We ran DFT-PBEsol on the (100) face of SmNi₂B₂C (I4/mmm) (d_slab = 7.2 Å) and found that its surface energy σ is 2.08 J m-2.
When Y₄Au₄SiGe₃ (Cm) is calculated with DFT (r2SCAN), the ΔHf is -0.93 eV atom⁻¹.
When the Va_Zr[0] defect (15-fold site) in Zr₅GaSn₂ (C2/c) (32-atom cell, μi = μi(pure element)) is calculated with DFT-PBEsol, the energy of formation is 2.88 eV.
We ran SevenNet-l3i5 (machine-learned potential) on the N_O defect (site 6 of 7) in K₃Na₃Nb₈P₅O₃₅ (R32) (site fraction 1/35) and found that its ΔE_sub is 3.25 eV.
We ran DFT-PBEsol on a neutral Ge vacancy (next to 2 Ge, 3 Sc and 4 Y) in YScGe2 (Pmc21) (32-atom cell, from the pure elements) and found that its energy of formation is 2.45 eV.
We ran DFT (LDA) on the (110) face of FeCoSb₄ (P2/m) (d_slab = 5.6 Å) and found that its magnetic moment is 0.00 μB/atom.
We ran DFT (r2SCAN) on the (100) face of Cd₄HgS₅ (Imm2) (d_slab = 8.3 Å) and found that its CBM depth below vacuum is 4.35 eV.
When Rb₂SnAs₂ (Ibam) is calculated with hybrid DFT (HSE06), the calculated largest eigenvalue gap in the neighborhood of the Fermi level is 1.490 eV and the calculated energy gap between occupied and unoccupied states is 1.490 eV.